DFT results

| Compound | Symmetry | Case | Functional | Remark | Total reaction energy per atom removed [eV] |
|---|---|---|---|---|---|
| Y2O3 bulk phase | Ia-3 | etch reaction 1/2 Y2O3(s) + 3 Hacnac(g) → Y(acnac)3(g) + 1.5 H2O(g) (acnac = 4-iminopent-2-en-2-olate) | ωB97M-V//r2SCAN+rVV10 | only r2SCAN+rVV10 has a lab check's verdict | 0.72 |
| α-AlF3(01-12) at its sixfold site | - | reaction Al* + 3 F* + 3 CH3COOH(g) → Al vacancy + Al(CH3COO)3(g) + 3 HF(g) at a top Al atom (originally bonded to 6 F), 1.92 nm² cell | RPBE//r2SCAN+rVV10 | r2SCAN+rVV10 missed its lab check on which materials etch | 3.49 |
| SrF2 bulk phase | Fm-3m | etch reaction SrF2(s) + 2 C2H6(g) → Sr(C2H5)2(g) + 2 HF(g) | rev-vdW-DF2//r2SCAN+rVV10 | only r2SCAN+rVV10 has a lab check's verdict | 9.87 |
| SnF4(001) facet | - | reaction Sn* + 4 F* + 2 CH3OH(g) → Sn vacancy + SnF2(OCH3)2(g) + 2 HF(g) at a top Sn atom (originally bonded to 6 F), 1.65 nm² cell | r2SCAN+rVV10 | this method missed its lab check on which materials etch | 5.06 |